First-principles data

1. TaAs (I41md), free-standing 0.59 nm thick (001) film, 4 atomic layers, unlike faces with the top one Ta-terminated, with 8.4 O atoms/nm² adsorbed in an ordered layer on the top face: PBEsol on rescaled r2SCAN geometries (remark: not checked against measurements) adsorption energy per O atom relative to ½ O2 (negative = bound, no ZPE) -4.91 eV